gaseous NiH(acac), name: (acetylacetonato)hydridonickel
functional: ωB97X-D3(BJ)
Ni(center)–H(ligand) distance: 1.535 Å
Ni(center)–O(ligand) distance: 1.906 Å
θ_H-Ni-O: 122 °
angle O-Ni-O: 97 °

gaseous NiH2⁻, doublet, anion of: nickel dihydride
functional: ωB97X-D3(BJ)
Ni(center)–H(ligand) distance: 1.586 Å
angle H-Ni-H: 180 °

the gas-phase ligand exchange Ni(tmeda)Cl2 + BH3 → NiH(tmeda)Cl + BH2Cl, tmeda: tetramethylethylenediamine
functional: ωB97X-D3(BJ)
remark: a ground state's spin is unsure
r_Ni–H (new bond in product 1): 1.56 Å
Mayer bond order (MBO) of the newly formed Ni–H bond in the first product: 0.90
Hirshfeld charge of Ni in the first product: 0.18 e

gaseous NiHI, name: hydridoiodonickel
functional: ωB97X-D3(BJ)
r(Ni-H): 1.512 Å
r(Ni-I): 2.426 Å
θ_H-Ni-I: 148 °